Simulation summary

When Ba<sub>4</sub>SbAsO in Cmcm, no. 63 is calculated with r2SCAN+rVV10, the hydrostatic pressure coefficient of the energy gap is -41.4 meV/GPa, the calculated bandgap volume deformation potential α<sub>V</sub> is 1.67 eV, the calculated direct band gap deformation potential ∂E<sub>g</sub>,dir/∂ln V is 1.67 eV and the bulk modulus is 40.2 GPa.

When Cr<sub>12</sub>BP<sub>3</sub> in P1, no. 1 is calculated with r2SCAN meta-GGA, the μ<sub>0M</sub> is 0.007 T and the spin polarisation at the Fermi level is -28 %.

We ran r2SCAN+U on VMgO<sub>3</sub> in Pnma, no. 62 and found that its formation energy relative to the convex hull is 79 meV per atom and its D<sub>calc</sub> is 4.30 g/cm3.

When C<sub>28</sub>H<sub>34</sub>CuN<sub>4</sub>O<sub>6</sub> in P-1, no. 2 is calculated with r2SCAN+rVV10, the opposite-spin valence band edge below the VBM is 0.29 eV and the spin splitting between the conduction band edges is 1.36 eV.